Calculated properties

At the r2SCAN level, Ta2ReFeAl2(110) surface (Cmcm, #63) shows a surface energy of 2.29 J m⁻².
At the r2SCAN level, Zn6SnO8(111) surface (Fm-3m, #225) shows a surface energy of 0.77 J m⁻².
At the r2SCAN+rVV10 level, the (101) surface of Na3Mg4CdOF11 (Pm) shows a surface energy of 0.86 J m⁻².
At the r2SCAN+rVV10 level, the (100) surface of Ba2InBi2F (P212121) shows a surface energy of 0.63 J m⁻².
At the r2SCAN level, SrY4Si3O13(0001) surface (P-3, #147) shows a surface energy of 0.89 J m⁻².
At the r2SCAN level, WAlSi(010) surface (Fdd2, #43) shows a surface energy of 2.23 J m⁻².
At the r2SCAN level, Zr5Pt2In4(310) surface (Pnnm, #58) shows a surface energy of 1.49 J m⁻².
According to r2SCAN+rVV10, Li8Zn2As2Se3(01-15) surface (R-3m, #166) has a surface energy of 0.46 J m⁻².
At the r2SCAN level, the (102) surface of Sr3Pt2Cu (Pnma) shows a surface energy of 0.64 J m⁻².
At the r2SCAN+rVV10 level, Rb2TeCl4(213) surface (I4/mmm, #139) shows a surface energy of 0.18 J m⁻².
According to r2SCAN, AlSi2As(116) surface (I-42d, #122) has a surface energy of 0.87 J m⁻².
At the r2SCAN level, GdY17FeGa5O36(001) surface (Cm, #8) shows a surface energy of 1.41 J m⁻².
According to r2SCAN, HgBe3Te4(21-30) surface (P63mc, #186) has a surface energy of 0.25 J m⁻².
According to r2SCAN, LiIrAsP(10-10) surface (P63mc, #186) has a surface energy of 0.93 J m⁻².
According to r2SCAN, BeSi2B2(10-11) surface (P63mc, #186) (remark: may be polar) has a surface energy of 2.21 J m⁻².
At the r2SCAN level, the (10-11) surface of YZrRe3Os (P-6m2) shows a surface energy of 2.67 J m⁻².
According to r2SCAN, Cu5InSi2Se8(001) surface (P1, #1) has a surface energy of 0.31 J m⁻².
According to r2SCAN+rVV10, MgHg2Se2S(310) surface (Cmc21, #36) has a surface energy of 0.37 J m⁻².
At the r2SCAN level, ilmenite-type magnesium metagermanate(10-14) surface (R-3, #148) shows a surface energy of 1.39 J m⁻².
According to r2SCAN, the (20-21) surface of BaCo2Al9 (P6/mmm) (no spin) has a surface energy of 1.37 J m⁻².
At the r2SCAN level, RbInO2(010) surface (Pna21, #33) shows a surface energy of 0.93 J m⁻².
At the r2SCAN level, Y3Zr2Sn2Sb(110) surface (Cmcm, #63) shows a surface energy of 1.17 J m⁻².
According to r2SCAN+rVV10, a (101) slab of Cs2(SH)(SeH) (P42/m, #84) has a surface energy of 0.24 J m⁻².
According to r2SCAN+rVV10, the (001) surface of SiI2 (Pnma) has a surface energy of 0.11 J m⁻².
According to r2SCAN+rVV10, the (100) surface of Ra7Ti8O24 (Pm-3m) has a surface energy of 0.93 J m⁻².
According to r2SCAN, TaNi5Be2(100) surface (P4/mmm, #123) (no spin) has a surface energy of 2.57 J m⁻².
At the r2SCAN level, MgNiIr4Zn2(111) surface (Pmn21, #31) (no spin) shows a surface energy of 1.91 J m⁻².
At the r2SCAN level, the (10-11) surface of Sc2SnO (P3121) shows a surface energy of 1.20 J m⁻².
According to r2SCAN, Ca4YSb3(10-11) surface (P-31m, #162) has a surface energy of 0.66 J m⁻².
According to r2SCAN, InZr3N2(10-12) surface (P63/mmc, #194) has a surface energy of 1.65 J m⁻².
At the RPBE level, the (100) surface of ε-Ag3Sn (Pmmn) shows a surface energy of 0.43 J m⁻².
At the r2SCAN level, Ca2NbO4(001) surface (Pbca, #61) shows a surface energy of 0.93 J m⁻².